First-principles data

La3In (P63/mmc) was studied in a sum over the Fermi surface (r2SCAN on LDA's structure, without spin-orbit coupling), where its resistivity–mean free path product along the least favorable axis equals 23.1 10⁻¹⁶ Ω m² and its spin polarization P of the electric current (P < 0 for minority spin) equals 0.0 %.